Computed values

[PBEsol on HSE06 geometries] HfZrO4 [Pc, #7], complex of an Al dopant on a Hf site and H at an interstitial site, polar orthorhombic phase, Hf and Zr in alternate (001) planes, charge -1, spin 1/2, about C1 symmetry, nucleus: Zr with 7 O at 2.07 to 2.25 Å, 3.54 Å from the atom with the most spin (remark: hardly checked against measurements for such a metal; this charge is never the stable one; the orbital term is left out, and may be large; the isotropic part lacks core polarization): ⁹¹Zr anisotropic hyperfine coupling constant b (A∥ = a + 2b) = 1.95 MHz